Calculated properties

Q: What does r²SCAN give for an O atom (bonded to 1 In, 1 Ga and 1 Zn; 2.60 Å from the defect) at an O vacancy holding two H (charge 0; as two H on metals; the missing O was bonded to 2 In, 1 Ga and 1 Zn; nearest metals Ga at 1.8 Å, In at 2.2 Å, In at 2.3 Å, Zn at 2.3 Å and In at 3.6 Å) in amorphous InGaZnO4 generated with a cooling rate of 270 K/ps (remark: such values missed their lab check; a learned potential made the glass)?
A: The ¹⁷O NMR quadrupolar coupling parameter C_Q is 4.97 MHz and the η (EFG) is 0.31.

Q: What does r²SCAN give for Ta at the coincidence interface of Ru(0001) with Ta-terminated WC-type TaN(0001) (substituting on the most open Ru site, one solute atom per 1.01 nm², matched at 16:13 surface cells, rotated by 13.9°, TaN strained by 2.2% and 2.2%) (remark: not checked against measurements; an idealized interface, with no sites tried inside the TaN)?
A: The segregation energy from substitutional solution in bulk ruthenium (negative when the solute is bound) is 0.16 eV.

Task: estimate the r2SCAN+rVV10 result for paired Y_Hf and V_O at the 180° DW on (010) in o-HfO2 (Pca2_1) (wall conserving the tetragonal pattern and polar-layer registry, q = +1 complex involving a 3-coordinate O site, at (0, 0, 0) and (0.25, -0.25, -0.25) in the paraelectric parent cell, one per 53 Å² of wall) (remark: not checked against measurements; uncorrected for its images' field, which can attract the wall; the defect changes its form as the wall passes).
Answer: absolute value of the defect energy difference between the two domains 0.111 eV

Q: What does rev-vdW-DF2 give for the reaction SiH3N(CH3)2* → N(CH3)2* + SiH3* on Si-terminated IrSi(011) (axes b < a < c) (remark: this method missed its lab check; a pose with a barely broken bond is lower; it probably has a faster way to split; only an estimate, as no saddle converged)?
A: The intrinsic activation energy of the surface step, from the adsorbed reactant is 0.22 eV.

Q: What does LAK on r2SCAN geometries give for a Ga atom (bonded to 5 O; 3.60 Å from the defect) at interstitial H (charge +1; as a hydroxyl; nearest metals Ga at 2.5 Å, Ga at 2.6 Å, Ga at 2.6 Å, Ga at 3.2 Å and Ga at 3.3 Å) in Ga2O3 in the amorphous state (remark: such values missed their lab check; a learned potential made the glass)?
A: The gallium-71 quadrupolar coupling C_Q is 20.6 MHz.

Task: estimate the ωB97M-V//ωB97X-D3(BJ) result for the gas-phase dissociation As(NH2)2 → As(NH2) + NH2 (remark: not checked against measurements; a ground state's spin is unsure).
Answer: energy required to break the bond at T = 0 K 2.84 eV

Q: What does r2SCAN+rVV10 give for Pd cluster with 4 atoms on W(110) (most stable structure that is 3D or stands on the surface)?
A: The shortest Pd-Pd internuclear distance in the cluster is 2.60 Å, the closest contact with a surface W atom is 2.54 Å, the net Bader charge of the cluster is -1.58 e, the net spin magnetization of the cluster by Hirshfeld partitioning is 0.0 μ_B and the E_adh, frozen free-cluster reference (positive = bound) is 11.50 eV.

Q: What does PBEsol on r2SCAN geometries give for the ISF lying in the (111) plane of boron nitride (BN) (No. 216) (at an electron carrier density ne of 10×10^20 cm^-3) (remark: not checked against measurements)?
A: The fault energy per unit area is 238 mJ/m².

Q: What does PBEsol ΔSCF on r2SCAN+rVV10 geometries give for an O atom (in CH4InO; bonded to H and In; accepting an H bond from O) of the adsorbed product of the step O-InMe2* + H2O → O-InMe(OH)* + CH4 (earlier: InMe3 binds at O-H and loses Me as CH4) on α-cristobalite SiO2(101) with 4.9 single silanols per nm² (coverage 0.61 per nm²) (remark: not checked against measurements; the product may have lower forms)?
A: The O 1s CLS relative to O coordinated to 2 H in an isolated H2O molecule is -2.47 eV.

Q: What does DFT-LDA give for polar orthorhombic (Pca21) Hf0.5Zr0.5O2 with S on 3.12% of the anion sites (0 GPa, one Hf16Zr16O62S2 quasirandom supercell, spatially uniform +P to −P switching, tetragonal pathway) (remark: the same calculation in r2SCAN+rVV10 missed its lab check; the tetragonal structure is distorted; real films switch at far lower fields)?
A: The theoretical intrinsic coercivity from the steepest slope of the polarization-reversal path, forward is 16.1 MV/cm and the theoretical intrinsic coercivity from the steepest slope of the polarization-reversal path, backward is 16.9 MV/cm.

Task: estimate the r2SCAN-D4//ωB97X-D3(BJ) result for gaseous PhSH (name: benzenethiol) (remark: this method's mean absolute error is over its lab check's limit).
Answer: vertical ionisation energy (VIE) 8.12 eV

Q: What does scalar-relativistic CCSD(T) give for a two-atom system of uncharged Si and Pd in free space (ΔE = E_pair − ΣE_atom, lowest electronic state identified) (remark: not checked against measurements)?
A: The interaction energy at a separation of 0.5 Å is 1202.8 eV, the interaction energy at a separation of 0.6 Å is 686.3 eV, the interaction energy at a separation of 0.7 Å is 417.3 eV, the interaction energy at a separation of 0.9 Å is 162.5 eV, the interaction energy at a separation of 1 Å is 98.40 eV and the interaction energy at a separation of 1.1 Å is 59.26 eV.

Task: estimate the HSE06 on r2SCAN geometries result for an In atom (neighbours O at 2.10, 2.10, 2.11, 2.16 and 2.28 Å; nearest metal Zn at 2.91 Å; 2.39 Å from the defect) at an O vacancy (charge +1; the missing O was bonded to 1 In, 2 Ga and 1 Zn; nearest metals Ga at 1.8 Å, In at 2.4 Å, Ga at 2.4 Å, Zn at 2.4 Å and Ga at 3.5 Å) in a-In–Ga–Zn–O with cation ratio In:Ga:Zn = 1:2:1 (remark: not checked against measurements; a learned potential made the glass; this method's Ga and In couplings were 30 to 70% too small in two measured radicals; the isotropic part lacks core polarization; this form is never the stable one in HSE06).
Answer: ¹¹⁵In Fermi contact hyperfine coupling 122 MHz, ¹¹⁵In HFCC (smallest-magnitude principal component) 113 MHz, intermediate-magnitude principal value of the ¹¹⁵In hyperfine tensor 114 MHz and largest-magnitude principal value of the ¹¹⁵In hyperfine tensor 139 MHz

Q: What does DFT-LDA give for BaSnO3 (perovskite) (film orientation: (001), biaxial strain: -1%, space group: I4/mcm, axes: pseudocubic with a ≤ b, single domain, fixed strain, 0 K) (remark: not checked against measurements; functionals give different space groups)?
A: The large-signal εr (E ⊥ film plane, ±1 MV/cm) is 20.2, the induced OOP polarization at a bias field of 1 MV/cm is 1.70 μC/cm2 and the dielectric energy storage density under a field of 1 MV/cm perpendicular to the film is 0.86 J/cm³.

Task: estimate the r²SCAN result for an O atom (of a hydroxyl; neighbours In at 2.09 Å (which has 5 O), In at 2.40 Å (4 O), In at 2.49 Å (6 O); H at 0.982 Å; 0.98 Å from the defect) at interstitial H (charge -1; as a hydroxyl; nearest metals In at 2.7 Å, In at 2.8 Å, In at 2.9 Å, In at 3.0 Å and In at 3.1 Å) in amorphous In2O3 (remark: such values missed their lab check; a learned potential made the glass; it may ionize in a larger cell; metals trap two of the electrons, and in HSE06 such forms are almost never as stable as charge +1; the sign means little, as η is near 1).
Answer: ¹⁷O NMR quadrupolar coupling parameter C_Q -4.67 MHz and η (EFG) 0.82

Q: What does LAK on r2SCAN geometries give for an In atom (bonded to 5 O at 2.07 to 2.17 Å) in amorphous In-Ga-Zn oxide (In:Ga:Zn = 4:2:3) (defect-free, quenched sample 3) (remark: such values missed their lab check, which had only other elements; a learned potential made the glass)?
A: The ¹¹⁵In C_Q is -250 MHz.

Task: estimate the PBEsol (partly with r2SCAN force constants) + T-matrix and Boltzmann transport result for P on Mg's site in MgO (Fm-3m) (charge +3, no free-carrier scattering, 1e20 defects/cm³) (remark: the same calculation in r2SCAN missed its lab check on dopants that give free carriers).
Answer: κ_lat at 300 K with the defects modeled as pure mass disorder 53.3 W/mK

Task: estimate the r2SCAN+rVV10 result for the removal of one surface atom as SiCl4(g) on initially unpassivated, dimerized silicon (100) in the buckled p(2×2) structure, after adsorbing 5.1 chlorine atoms per nm² (1.18 nm² surface cell) (remark: not checked against measurements; an upper bound).
Answer: lowest-energy removal cost among the sites examined, any ligands taken off the surface 5.87 eV

Q: What does PBEsol on HSE06 geometries give for a Si–O defect pair (Si_N–O_i) in beta-silicon nitride (charge 0, spin 1/2, on the N site with 3 Si at a mean 1.74 Å, about C1 symmetry, nucleus: Si with 1 N at 2.07 Å and 1 Si at 2.27 Å, part of the defect and with the most spin) (remark: this charge is never the stable one; the isotropic part lacks core polarization)?
A: The isotropic hyperfine constant a(²⁹Si) is -6.43 MHz and the A_dip(²⁹Si) (A∥ = A_iso + 2A_dip) is -79.1 MHz.

Task: estimate the r²SCAN result for the F_Cu–S_Cu defect pair in copper (Cu) (No. 225) (108-site cell, d_pair = 3.02 Å, site-to-site distance 3.57 Å, 4 host neighbors in common).
Answer: shortest S-Cu interatomic distance 2.50 Å and off-centre shift of sulfur relative to its lattice site 0.08 Å

Q: What does scalar-relativistic CCSD(T) give for a two-atom system of uncharged Zn and Ge in free space (ΔE = E_pair − ΣE_atom, lowest electronic state identified) (remark: not checked against measurements)?
A: The interaction energy at a separation of 0.7 Å is 484.9 eV, the interaction energy at a separation of 0.8 Å is 291.6 eV, the interaction energy at a separation of 0.9 Å is 171.2 eV, the interaction energy at a separation of 1 Å is 101.6 eV, the interaction energy at a separation of 1.1 Å is 62.47 eV and the interaction energy at a separation of 1.2 Å is 39.22 eV.

Task: estimate the dielectric-dependent range-separated hybrid r2SCAN result for C_ad on free-standing ML 2H-MoS2 (remark: the same atoms are lower as another defect; such values missed their lab check).
Answer: acceptor level (-/0) above Ev 2.57 eV, acceptor level (-/0) below Ec 0.18 eV and vacuum-aligned ε(0/-1) -4.09 eV

Q: What does r2SCAN with semicore states give for an O atom (bonded to 2 Ga and 1 Zn at 1.80 to 1.96 Å) in a-In–Ga–Zn–O with cation ratio In:Ga:Zn = 1:3:2 (sample 5, generated by quenching, no defect introduced) (remark: such values missed their lab check; a learned potential made the glass)?
A: The ¹⁷O NMR quadrupolar coupling parameter C_Q is 5.48 MHz.

Task: estimate the r²SCAN result for polar orthorhombic (Pca21) HfO2 with N on 3.12% of the anion sites and compensating vacancies on 1.56% of the O sites ((111) film at -2% biaxial strain, Hf32O61N2 cell, single domain, axis 1 the long one and 3 along the polarization as counted from fluorite) (remark: not checked against measurements).
Answer: e33 -1.22 C/m², e31 -1.18 C/m², e32 -1.34 C/m², e15 -0.11 C/m² and e24 0.68 C/m²

Q: What does RPBE//rev-vdW-DF2 give for the reaction HN(CH3)2* → N(CH3)2* + H* on Mo(321)?
A: The intrinsic activation energy of the surface step, from the adsorbed reactant is 0.80 eV and the transition-state energy relative to the gas-phase reactant is 0.09 eV.

Task: estimate the rev-vdW-DF2 result for surface decomposition of SiI3N(CH3)2* to SiI2N(CH3)2* + I* on the Si termination of NbSi2(10-12) (remark: this method missed its lab check; further bonds break past the saddle).
Answer: intrinsic activation energy of the surface step, from the adsorbed reactant 0.07 eV and transition-state energy relative to the gas-phase reactant -1.02 eV

Q: What does optB88-vdW//rev-vdW-DF2 give for the formation of TiI3* and HI* from TiI4* and H* on the silicon-terminated TiSi(210) surface (indexed with b < c < a) (remark: the same calculation in rev-vdW-DF2 missed its lab check; probably too high; no saddle, and the path may rise further)?
A: The barrier along the proposed path, relative to the separately adsorbed reactants is 1.92 eV.

Q: What does HSE06 + Boltzmann transport with a constant mean free path give for A15 Mo3Sn (No. 223) (DFT-r2SCAN optimised crystal structure) (remark: the same calculation in r2SCAN missed its lab check; the mean Hall coefficient's sign depends on the scattering that is assumed)?
A: The ordinary Hall coefficient for ωcτ ≪ 1 at 295 K (RH < 0 for electrons) is 0.031 ×10⁻¹⁰ m³/C.

Q: What does r2SCAN+rVV10 give for ZrO2 (polar orthorhombic, No. 29) doped with Y and V on 9.38% and 9.38% of the cation sites respectively (zero external stress, random alloy modelled by one Zr26Y3V3O64 SQS) (remark: the polar phase is strongly distorted)?
A: The ρ is 5.758 g/cc and the effective phonon frequency of the polar modes is 238 cm⁻¹.

Task: estimate the LAK on r2SCAN geometries result for an O atom (bonded to 2 In and 1 Zn at 1.93 to 2.26 Å) in a-In–Ga–Zn–O with cation ratio In:Ga:Zn = 3:1:2 (sample 5, generated by quenching, no defect introduced) (remark: such values missed their lab check; a learned potential made the glass; the sign means little, as η is near 1).
Answer: ¹⁷O NMR quadrupolar coupling parameter C_Q -2.93 MHz

Q: What does r2SCAN+rVV10 give for the reaction [C2H3O2]* + MoCl5 → Cl* + [C2H3O2]MoCl4* at a full inhibitor layer of acetic acid (bound by AcOH + OH* → C2H3O2* + H2O; 3.9 per nm²), less one molecule per cell, on a-Ta2O5 with a surface OH coverage of 4.7 per nm² (1.27 nm² supercell) (remark: an unconfirmed saddle; one patch of a glass that a learned potential made; other bonds change too; the slab has a lower form)?
A: The Bader charge of the reacting Ta atom at the transition state is 2.98 e, the Bader charge of the reacting O atom at the transition state is -1.25 e, the Bader charge of the reacting Mo atom at the transition state is 2.11 e and the Bader charge of the reacting Cl atom at the transition state is -0.35 e.

Task: estimate the HSE06 (partly with r2SCAN force constants) + T-matrix and Boltzmann transport result for interstitial Cu in wurtzite GaN (P63mc) (charge +1, no free-carrier scattering, 1e20 defects/cm³, averaged over directions) (remark: the same calculation in r2SCAN missed its lab check on dopants that give free carriers; the defect's scattering is probably a little low).
Answer: lattice contribution to the thermal conductivity at 200 K 167 W/mK, lattice contribution to the thermal conductivity at 400 K 87.0 W/mK and lattice contribution to the thermal conductivity at 600 K 62.1 W/mK